{"formula": "Sc₃NaB₄Sb₂", "sg": "P3̄m1, no. 164", "xc": "a learned potential, on slabs that it relaxed and DFT didn't", "share of the equilibrium shape on its main form of face, from slabs that a learned potential relaxed and DFT didn't [%]": 43, "elongation of the equilibrium shape, from slabs that a learned potential relaxed and DFT didn't": 1, "sphericity of the equilibrium shape, from slabs that a learned potential relaxed and DFT didn't": 0.87}
{"formula": "Sc₁₅RbO₄", "sg": "P6̄m2, no. 187", "xc": "a learned potential, on slabs that it relaxed and DFT didn't", "share of the equilibrium shape on its main form of face, from slabs that a learned potential relaxed and DFT didn't [%]": 79, "elongation of the equilibrium shape, from slabs that a learned potential relaxed and DFT didn't": 1, "sphericity of the equilibrium shape, from slabs that a learned potential relaxed and DFT didn't": 0.53}